{"compound": "LiSr4AgAs2Te2", "space_group": "Pmmn", "system": "(021) surface", "method": "r2SCAN+rVV10", "ionization potential [eV]": 3.55}
{"compound": "Sc3Co4Sn", "space_group": "R-3m, #166", "method": "DFT (PBEsol)", "energy of formation [eV per atom]": -0.38}